Computed values

CsHSe [P-1] by r2SCAN -> volume 34.3 Å³/atom
PtAg [R-3m], on the lattice of PtPd by EAM (force field) (remark: without LO-TO splitting) -> highest zone-center phonon frequency 211 cm-1